Computed values

1. m-hafnium(IV) oxide, H<sub>i</sub>, net spin 1 μB at charge 0 and 0 μB at charge -1: DD-r2SCAN (remark: one charge is never the lowest (negative U); such values missed their lab check) emission FWHM at 0 K for electron capture in charge state 0 0.61 eV